Calculated properties

At the r2SCAN+rVV10 level, the reaction CCTBA → Co2(CO)5(C6H10)* + CO* (CCTBA = dicobalt hexacarbonyl tert-butylacetylene) on bare (0001) face of ruthenium (in-plane cell area 1.01 nm²) shows a Co-C distance at the transition state (a bond that the reaction breaks) of 2.38 Å and a lower bound on the transition state's imaginary frequency of 152 cm-1.

According to r2SCAN+rVV10, the reaction Co(C5H5)(CO)* → Co(C5H5)* + CO* (further dissociation; following CoCp(CO)2 → Co(C5H5)(CO)* + CO*; the grafted Co is bonded to three Rh of the surface) on Rh(111) surface, no adsorbates or surface termination groups (in-plane supercell area 0.99 nm²) (remark: r2SCAN+rVV10's magnetism here may be an artefact) has a Co-C distance at the transition state (a bond that the reaction breaks) of 2.48 Å and a lower bound on the transition state's imaginary frequency of 88 cm-1.